Pb<sub>7</sub>S<sub>5</sub>Se<sub>2</sub> (space group C2/m), Sn<sub>Pb</sub> (site 1 of 4), 1 in 21 by MACE-MPA-0 (machine-learned potential) => substitution energy 0.32 eV
Tl2CuAsO4 (space group P21), Si substituting for As, 1 in 4 by HSE => substitution energy -3.86 eV